First-principles data

Ru(CH3NC(CH2)NCH3)(Me-amd)(CO)2 adsorbed on Ru(10-11), Me-amd: N,N'-dimethylacetamidinate; rev-vdW-DF2 (remark: this method missed its lab check); formation energy (against Ru(s), CH4(g), NH3(g), H2O(g) and H2(g)): 7.91 eV
CH3CH2CHC adsorbed on the Al/Sc-terminated Al3Sc(111) surface; rev-vdW-DF2 (remark: this method missed its lab check); formation energy (against CH4(g) and H2(g)): 3.24 eV
adsorbed H atom on F-precovered Ir(211), F precoverage 14.6 × 10¹⁴ cm⁻², A = 1.09 nm²; r2SCAN+rVV10//rev-vdW-DF2 (remark: the same calculation in rev-vdW-DF2 missed its lab check on clean surfaces; the layer has a lower arrangement that the search missed); formation energy (against H2(g)): -0.36 eV; change in adsorption energy from the clean surface (positive if weaker): 0.56 eV
cyclo[C(CH2CH3)(SiH2)CHCHCHCH] adsorbate on the Si-terminated (111) surface of CoSi2; optB88-vdW//rev-vdW-DF2 (remark: the same calculation in rev-vdW-DF2 missed its lab check); formation energy (against CH4(g), SiH4(g) and H2(g)): 6.07 eV